a-InGaZnO$_{4}$, O atom (bonded to 2 Ga and 2 Zn; 3.54 Å from the defect) at an O vacancy (charge +2; the missing O was bonded to 2 In, 1 Ga and 1 Zn; nearest metals In at 2.3 Å, Zn at 2.4 Å, In at 2.5 Å, Ga at 2.8 Å and Zn at 3.3 Å) by LAK on r2SCAN geometries (remark: such values missed their lab check; a learned potential made the glass) -> ¹⁷O QCC (C_Q) 3.86 MHz